| compound | case | method | remark | result |
|---|---|---|---|---|
| aqueous cleavage of the Si-Cl bond of Si(OSiH3)2(OH)-Cl (a cluster model of SiO2 with leftover Cl) by water | direct mechanism in pure water, no adduct, 3 extra explicit H2O, alternative to the lowest-energy path found | ωB97M-V/C-PCM//B3LYP-D4 | this method missed its lab check | Gibbs energy barrier at 25 °C (largest rise from the reactants or any minimum reached first) 47.3 kJ/mol |
| single Mn atom on freestanding 1T-TiS2 monolayer with one S vacancy in the top S layer | - | r2SCAN+rVV10 | this method missed its lab check; a site away from the opening is lower | binding energy (at its deepest site, against the free atom, positive if bound) 3.36 eV; energy relative to bulk Mn (at its deepest site) 0.09 eV; energy relative to an adatom on the pristine sheet (at its deepest site) 0.19 eV |
| the gas-phase dissociation GaMe2(tBu)⁻ → GaMe(tBu) + CH3⁻ | - | ωB97M-V//ωB97X-D3(BJ) | not checked against measurements; the ion is at best metastable | dissociation energy at 0 K 3.14 eV |
| hexagonal GaN | Ni(Ga) center, N↑ − N↓ equivalent to 3 μB at q = 0 and 2 μB at q = -1 | r²SCAN | - | mass-weighted displacement ΔQ between the charge states (0/-1) 1.07 amu^½ Å; largest displacement of an atom between the charge states (0/-1) 0.13 Å |
| AlH2Cl adsorbed on Al/Sc-terminated Al3Sc(111) | - | detailed balance with unit sticking on r2SCAN+rVV10//rev-vdW-DF2 | the same calculation in rev-vdW-DF2 missed its lab check on binding energies; some starts fell apart, so it may be short-lived | log10 of the desorption rate constant in s⁻¹ (200 °C) -2.8; log10 of the desorption rate constant in s⁻¹ (300 °C) 0.6; log10 of the desorption rate constant in s⁻¹ (400 °C) 2.9 |
| SiBr3N(CH3)2 adsorbed on the Si-terminated TaSi2(10-12) surface | - | r2SCAN+rVV10//rev-vdW-DF2 | the same calculation in rev-vdW-DF2 missed its lab check on binding energies | harmonic free energy of adsorption at 10 Pa (200 °C) 0.64 eV; harmonic free energy of adsorption at 10 Pa (300 °C) 0.93 eV; harmonic free energy of adsorption at 10 Pa (400 °C) 1.21 eV |
| gaseous MoCl2Br⁻ | quintet, anion of: bromodichloromolybdenum | ωB97X-D3(BJ) | - | shortest Mo-Cl distance (center to ligand) 2.348 Å; longest Mo-Cl distance (center to ligand) 2.391 Å; Mo-Br distance 2.541 Å; smallest Br-Mo-Cl angle 113 degrees; largest Br-Mo-Cl angle 146 degrees; Cl-Mo-Cl angle 101 degrees |
| a-InGaZnO (In:Ga:Zn = 1:3:2) | O atom (bonded to 3 Ga; 3.12 Å from the defect) at an O vacancy holding one H (charge -1; as H on metal; the missing O was bonded to 2 Ga and 1 Zn; nearest metals Zn at 1.9 Å, Ga at 2.0 Å, Ga at 2.7 Å, Ga at 3.2 Å and In at 3.4 Å) | r²SCAN | not checked against measurements; a learned potential made the glass; metals trap two of the electrons, and in HSE06 such forms are almost never as stable as charge +1; without the cell's charged background, about 0.2 eV higher per unit of positive charge; with the core hole its sign may differ | initial-state O 1s binding-energy shift (relative to its element's mean in the defect-free film) 0.16 eV; initial-state O 1s binding-energy shift (relative to the same atom without the defect) -0.20 eV |